crystal & symmetry & theory & remark & largest atom-resolved magnetic moment [Bohr magnetons] & volume magnetization μ$_{0M}$ [T] & magnitude of the spin polarisation of the Fermi-level density of states [%] & energy by which FM order is favored over the best competing order [meV per magnetic atom] & measured \\
\hline
GdCo2B2 & I4/mmm & r²SCAN & the magnetic order is undecided & 7.06 & 1.37 & 7 & 4 & saturation moment per atom 1.4 μB (single crystal) \\
MnCuAl2 & P4/mmm & r²SCAN & - & 3.04 & 0.00 & 0.00 & -21 & - \\
Co$_5$Ni$_2$ & C2/m & r²SCAN & - & 1.98 & 1.65 & 67 & 109 & - \\
FeCoPd6 & P4/mmm & r²SCAN & - & 3.56 & 0.77 & 57 & 5 & - \\
GdHgSn$_2$ & P4/mmm & r²SCAN & - & 7.20 & 0.00 & 0.00 & -39 & - \\
Ni$_2$VGa & I4/mmm & r²SCAN & the magnetic order is undecided & 1.07 & 0.00 & 0.00 & -2.7 & - \\
Sc$_9$Mg$_3$O$_2$ & P-3m1 & r²SCAN & the magnetic order is undecided & 0.04 & 0.02 & 12 & 0.0 & - \\
YMn2B6 & Immm & r²SCAN & - & 1.94 & 0.00 & 0.00 & -134 & - \\